O on C's site next to a vacancy of Si in 4H-SiC (P63mc) (4H polytype, charge -1, spin 1/2, on the hexagonal site of C and the quasi-cubic site of Si, about C1 symmetry, nucleus: C with 3 Si at 1.78 to 1.80 Å, 3.33 Å from the atom with the most spin) was studied in r2SCAN on HSE06 geometries (remark: in a test radical the isotropic part was over 25% off the all-electron value), where its ¹³C Fermi contact term a equals 21.2 MHz and its dipolar part of the ¹³C hyperfine interaction, (A∥ − A_iso)/2 equals 4.75 MHz.